According to r2SCAN meta-GGA, vanadium at the Ti position (site 1 of 3) in Ti$_{3}$HfCN$_{3}$ (R3m, No. 160) (under +4.5% of biaxial strain in the (0001) plane, 1 in 12) has an average DOS within approximately ±0.4 eV of the Fermi level of 0.346 states/eV per atom, a DOS spin polarization near E$_{F}$ of -2.74 %, a total magnetic moment per cell of 1.306 Bohr magnetons and a maximum site-projected spin moment of 1.599 Bohr magnetons.

At the GGA-PBE level, a (010)-oriented BaSrF$_{2}$I$_{2}$ surface (P2$_{1}$/m, No. 11) (6.8 Å film) (remark: doubtful: it includes the strain energy of another functional's geometry) shows a specific surface energy of 0.3 J m-2.

At the r2SCAN meta-GGA level, Cd substituting for Al (site 3 of 3) in TiTaAl6 (Cmmm) (under +1.5% of biaxial strain in the (001) plane ({110} on the underlying tetragonal axes), 1 in 24) shows an average DOS within approximately ±0.4 eV of the Fermi level of 0.319 states/eV per atom.

According to PET-OMat-S (machine-learned potential), a (111)-oriented L12 LaPd$_{3}$ surface (Pm$\bar{3}$m, No. 221) (7.2 Å film) has a specific surface energy of 1.0 J m-2.

At the MACE-MPA-0+D3(BJ) (machine-learned potential) level, In2SeS (R3m) (remark: doubtful: the cell and its end members may not have kept one structure) shows an enthalpy of mixing ΔH$_{mix}$ from the R3m end members InSe and InS of 13.55 meV/atom.

At the PET-OMAD-S (machine-learned potential) level, the neutral point defect $\mathrm{Ir_{i}}$ in face-centered cubic iridium (27-atom cell, from the pure elements) shows a formation energy of 12.0 eV.

At the r2SCAN meta-GGA level, a (001)-oriented alpha-magnesium dihydride surface (P4$_{2}$/mnm, No. 136) (13.5 Å film) shows a specific surface energy of 0.8 J m-2.

At the PBE+D3(BJ) level, an ultrathin sheet of ZnTiSb$_{2}$ (R3m, No. 160) (2 layers) (remark: doubtful: the gap is so narrow that the bands may be crossed or inverted) shows a calculated energy band gap of 0.0 eV.